Q: What does r²SCAN give for W3Ti [Fm-3m]?
A: The ρ_calc is 15.77 g cm⁻³, the E_compound − E_competing phases is 35 meV/atom, the atomization energy per atom is 7.19 eV per atom and the electronic DOS g(E_F) is 0.78 per eV per atom.

Q: What does r²SCAN give for Pd2CaH2 [Immm]?
A: The ρ_calc is 6.67 g cm⁻³, the atomization energy per atom is 3.44 eV per atom and the electronic DOS g(E_F) is 0.249 per eV per atom.

Task: estimate the r2SCAN+rVV10 result for HgKAs [P6_3/mmc].
Answer: ρ_calc 6.02 g cm⁻³, E_compound − E_competing phases -40 meV/atom, atomization energy per atom 2.03 eV per atom and electronic DOS g(E_F) 0.03 per eV per atom

Task: estimate the vdW-DF3-opt2 result for RuRbP [P4/nmm].
Answer: ρ_calc 4.18 g cm⁻³, E_compound − E_competing phases -33 meV/atom and electronic DOS g(E_F) 0.47 per eV per atom